DFT results

Compound; Functional; Remark; Maximum Ti-Cl bond length within the adsorbate [Å]
Ti(CH3C(CH2)CH3)Cl3 on Al-terminated Al3Ti(110); rev-vdW-DF2; -; 2.50
Ti(C2H4)(CH3)Cl2 adsorbed on Al-terminated γ-TiAl(110); rev-vdW-DF2; -; 2.49
Ti(CH3)Cl2 adsorbed on Si-terminated C49-TiSi2(021) (axes a < c < b); rev-vdW-DF2; the surface itself rearranges; 2.34